Computed values

When a neutral native In interstitial in Hf$_4$InC$_2$As (No. 187) (32-atom cell, from the pure elements) is calculated with r2SCAN+SOC (remark: doubtful: it includes the strain energy of another functional's geometry), the formation energy E$_f$ is 2.10 eV. We ran HSE on a Zn atom occupying a Mn lattice site in quadruple perovskite Al4Mn3YO12 (1 in 6) (remark: not the ground state) and found that its maximum local spin moment is 3.829 μB. We ran r²SCAN on CsSrCaO$_6$I (No. 146) (remark: doubtful: two programs disagree under PBEsol) and found that its ΔH$_f$ is -1.92 eV atom⁻¹. When LaCuS$_2$ (No. 166) is calculated with PBEsol0, the absorption edge at α = 10 μm⁻¹ is 4.221 eV, the spectral reflectance at 589 nm is 15.12 %, the refractive index at 589 nm is 2.272, the extinction coefficient at 589 nm is 0.000, the refractive index at 193 nm is 2.536 and the extinction coefficient at 193 nm is 1.384. When a (0 1 0)-oriented Nb$_5$Ge surface (No. 65) (13.5 Å film) is calculated with GGA-PBEsol, the density of states within about 0.2 eV of the Fermi energy is 1.125 states/eV per atom. When MoPt$_3$Pd$_3$ (No. 176) is calculated with GGA-PBEsol (remark: without LO-TO splitting), the maximum zone-center phonon frequency (no LO-TO splitting) is 226 cm-1. When a two-dimensional (2D) nanosheet of PbAt$_2$ (No. 166) (1 layer) is calculated with TASK, the calculated E$_g$^dir is 3.693 eV. When AuIn (No. 194) is calculated with HSE03, the density of states within about 0.4 eV of the Fermi energy is 0.371 states/eV per atom. When Ru2CoAl3 (P4/nmm) is calculated with SevenNet-0 (machine-learned potential), the G$_{VRH}$ is 58.86 GPa, the E$_{Hill}$ is 159.9 GPa, the C11 is 274.4 GPa, the C12 is 132.1 GPa, the C13 is 157.2 GPa and the C33 is 246.7 GPa. When NbGa (No. 141) is calculated with GGA-PBEsol, the softest optical mode frequency at q = 0 (negative if unstable) is 61.33 cm-1. We ran r²SCAN on Ta substituting for Hf in Hf$_3$Ti$_3$GeSi$_2$ (No. 157) (1 in 9) and found that its lattice parameter a is 6.995 Å, its cell parameter along the c axis is 3.632 Å, its average distance from the impurity site to the 11 nearest atoms is 2.918 Å and its relative variation of the volume per atom is -1.073 %. We ran rMS-RPBEl on Ti$_4$CuGaN$_2$ (No. 187) and found that its density of states within about 0.4 eV of the Fermi energy is 0.531 states/eV per atom. We ran GGA-PBEsol on the (010) surface of CoCu7 (P21/m) (5.0 Å film) and found that its mean nearest-neighbor separation is 2.395 Å, its vertical distance between the film's topmost and bottommost nuclei is 3.610 Å and its smallest interatomic separation is 2.198 Å. When IrCo$_2$Al$_3$ (No. 123) is calculated with PBEsol+DMFT, the maximum dynamically screened moment of a d shell in the paramagnetic state is 0.201 μB and the largest instantaneous d-electron local moment is 1.331 μB. We ran HSE on a (110) surface slab of CaLaZnIn (about 8 Å thick, with Ba for the outermost Ca) (remark: doubtful) and found that its density of states within about 0.2 eV of the Fermi energy is 0.468 states/eV per atom. When a neutral Ta vacancy in NaBi$_2$TaO$_6$ (No. 146) (40-atom cell, from the pure elements) is calculated with HSE (remark: doubtful: it includes the strain energy of another functional's geometry), the formation energy E$_f$ is 13.99 eV. When the (101) surface of BaLa2Zn3 (P4/mmm) (14.3 Å film) is calculated with r2SCAN+SOC (remark: doubtful: it includes the strain energy of another functional's geometry), the specific surface energy is 0.87 J/m^2. We ran GGA-PBEsol on a (11$\bar{2}$0)-oriented Mg$_3$Pd surface (No. 194) (11.5 Å film) and found that its specific surface energy is 0.96 J/m^2. We ran HSE on the (010) surface of Bi2InS4Cl (C2/m) (7.8 Å film) and found that its calculated band gap is 3.28 eV. When CaNiAgGe (No. 129) is calculated with HSE, the density of states within about 0.2 eV of the Fermi energy is 0.509 states/eV per atom. We ran r2SCAN+rVV10 on Li substituting for Zn in Mg2ZnBN3 (P63/mmc) (1 in 6) (remark: doubtful) and found that its total magnetization of the cell is 0.194 μB and its maximum local spin moment is 0.048 μB. We ran PET-OMat-S (machine-learned potential) on a (1 0 0)-oriented Cu$_8$Si surface (No. 139) (11.3 Å film) and found that its specific surface energy is 1.61 J/m^2. We ran GAM on Ni5Cu (P-6m2) (remark: doubtful: it includes the strain energy of another functional's geometry) and found that its ΔH$_f$ is 0.06 eV atom⁻¹. We ran r²SCAN on Cl substituting for N in CaRhN (No. 123) (1 in 8) and found that its lattice parameter a is 3.641 Å, its cell parameter along the c axis is 3.809 Å, its average distance from the impurity site to the 2 nearest atoms is 2.233 Å and its relative variation of the volume per atom is 4.665 %.